rev-vdW-DF2 run on NH2 on Cp-precovered Ru(10-15) (1.8 Cp/nm²), periodic surface cell of 1.69 square nanometres (remark: this method missed its lab check on clean surfaces; the clean surface's cell may differ in width) finished: change in adsorption energy from the clean surface (positive if weaker) = 0.18 eV
rev-vdW-DF2 run on SiHI2 adsorbed on Si-terminated tetragonal MoSi2(112) precovered with 3.6 (Cp) per nm², periodic surface cell of 1.65 square nanometres (remark: this method missed its lab check on clean surfaces; the layer rearranges into a higher form than its reference, and a lower one may exist; an adsorbed state may be short-lived; the search may have missed a lower arrangement of the layer; the clean surface's cell may differ in width) finished: change in adsorption energy from the clean surface (positive if weaker) = 1.30 eV
optB88-vdW//rev-vdW-DF2 run on NbI5 on Si-terminated NbSi2(10-12) with a preadsorbed CH3 density of 6.5 × 10¹⁴ cm⁻², periodic surface cell of 1.53 square nanometres (remark: the same calculation in rev-vdW-DF2 missed its lab check on clean surfaces; the surface itself rearranges; includes a transfer of charge that depends on the cell, and is probably overstated; an adsorbed state may be short-lived; it may split as it lands; may include a further rebuilding of the surface; it binds differently on the clean surface) finished: change in adsorption energy from the clean surface (positive if weaker) = 1.91 eV
rev-vdW-DF2 run on CoCp(CO)2 adsorbed on Si-terminated CoSi2(111) precovered with 3.4 (Cp) per nm², periodic surface cell of 1.49 square nanometres (remark: this method missed its lab check on clean surfaces; the search may have missed a lower arrangement of the layer; it binds differently on the clean surface) finished: change in adsorption energy from the clean surface (positive if weaker) = 0.68 eV
RPBE//rev-vdW-DF2 run on CH2OH adsorbed on Rh(111) precovered with 1.9 acac per nm², 1.57 nm² cell, acac: acetylacetonate (remark: the same calculation in rev-vdW-DF2 missed its lab check on clean surfaces; the clean surface's cell may differ in width) finished: change in adsorption energy from the clean surface (positive if weaker) = 0.17 eV
optB88-vdW//rev-vdW-DF2 run on SiH3SiH2SiH2 adsorbed on Ru/Si-terminated CsCl-type RuSi(110) precovered with 6.2 CO per nm², periodic surface cell of 0.97 square nanometres (remark: the same calculation in rev-vdW-DF2 missed its lab check on clean surfaces; an adsorbate has partly split) finished: change in adsorption energy from the clean surface (positive if weaker) = 1.81 eV
optB88-vdW//rev-vdW-DF2 run on SiH2I2/Si-terminated TaSi2(10-12) with an Br precoverage of 7.9 nm⁻², periodic surface cell of 1.53 square nanometres (remark: the same calculation in rev-vdW-DF2 missed its lab check on clean surfaces; the surface itself rearranges; an adsorbed state may be short-lived; it may split as it lands; the layer has a lower arrangement that the search missed; may include a further rebuilding of the surface; it binds differently on the clean surface) finished: change in adsorption energy from the clean surface (positive if weaker) = 0.56 eV
optB88-vdW//rev-vdW-DF2 run on CoCl adsorbed on the mixed aluminum/cobalt-terminated (110) face of CoAl already covered with 6.6 chlorine atoms per square nanometer, periodic surface cell of 0.91 square nanometres (remark: the same calculation in rev-vdW-DF2 missed its lab check on clean surfaces; the program warned about an electronic state) finished: change in adsorption energy from the clean surface (positive if weaker) = 0.84 eV
rev-vdW-DF2 run on MoO2Cl/Si-terminated Mo3Si(110) with an O precoverage of 11.8 nm⁻², periodic surface cell of 1.35 square nanometres (remark: this method missed its lab check on clean surfaces; the surface itself rearranges; the layer rearranges into a higher form than its reference, and a lower one may exist; the layer has a lower arrangement that the search missed; the clean surface was searched harder than the layer) finished: change in adsorption energy from the clean surface (positive if weaker) = 0.52 eV
r2SCAN+rVV10//rev-vdW-DF2 run on SiH3SiH2 adsorbed on Si-terminated IrSi(011) (axes b < a < c) precovered with 2.5 CH2CHCH2 per nm², periodic surface cell of 1.57 square nanometres (remark: the same calculation in rev-vdW-DF2 missed its lab check on clean surfaces; an adsorbate has partly split) finished: change in adsorption energy from the clean surface (positive if weaker) = 0.59 eV
RPBE//rev-vdW-DF2 run on COOH adsorbate on Ir(211) predosed with 1.6 hfac per square nanometre, 1.82 nm² cell, hfac: hexafluoroacetylacetonate (remark: the same calculation in rev-vdW-DF2 missed its lab check on clean surfaces; the clean surface's cell may differ in width) finished: change in adsorption energy from the clean surface (positive if weaker) = -0.05 eV
r2SCAN+rVV10//rev-vdW-DF2 run on MoCp2Cl2 adsorbed on Mo(110) precovered with 6.8 Cl per nm², periodic surface cell of 1.75 square nanometres (remark: the same calculation in rev-vdW-DF2 missed its lab check on clean surfaces; an adsorbed state may be short-lived; it may split as it lands; it binds differently on the clean surface) finished: change in adsorption energy from the clean surface (positive if weaker) = 1.91 eV